formula; space group; system; functional; result
TiPd2Au4; C2/m, no. 12; -; DFT (r2SCAN); shortest interatomic distance 2.762 Å
ScTiNi(001) surface; Pnma, no. 62; 11.0 Å thick film; HISS; calculated band gap 0.00 eV
La4Zn2In(10-11) surface; R-3m, no. 166; 8.9 Å thick film; DFT (r2SCAN); WF 2.81 eV
Co2PdNi(11-20) surface; P-6m2, no. 187; 5.1 Å thick film; DFT (PBEsol); surface energy 2.35 J/m²